Computed values

With DFT-r2SCAN, we obtain for the Ta interstitial in Si (minimum-energy configuration at every charge state) a one third of the trace of the isotropic elastic dipole tensor, Tr(P)/3, in the +2 charge state with the Fermi energy at the valence-band edge (positive if the defect expands the lattice) of 6.8 eV.